{"formula": "interstitial O2 in a-InGaZnO with In:Ga:Zn = 3:2:1", "case": "electron chemical potential at the CBM, O2 gas reservoir", "xc": "DD-PBE0", "remark": "a learned potential made the glass; not checked against measurements, and a related check on crystals missed; without dispersion", "standard deviation over sites beside voids of the formation energy (charge 0) [eV]": 0.39, "standard deviation over sites beside voids of the formation energy (charge -1) [eV]": 0.28, "standard deviation over sites beside voids of the formation energy (charge -2) [eV]": 0.30}
{"formula": "interstitial H2 in a-InGaZnO with In:Ga:Zn = 2:2:1", "case": "electron chemical potential at the CBM, H2 gas reservoir", "xc": "HSE", "remark": "a learned potential made the glass; not checked against measurements", "standard deviation over sites beside voids of the formation energy (charge 0, where H2 stays whole) [eV]": 0.13}